First-principles data

In experiments on Ba2NiWO6 (Fm-3m), the ordered moment is 2.3 μB (perovskite, for Ni, neutron diffraction).
Q: What does PBE+U give for double perovskite Ba2NiWO6?
A: The maximum local spin moment is 1.727 μB.

Task: estimate the DFT-r2SCAN result for Cs6Mn2O5 (space group P4_2/mnm, No. 136).
Answer: maximum local spin moment 4.250 μB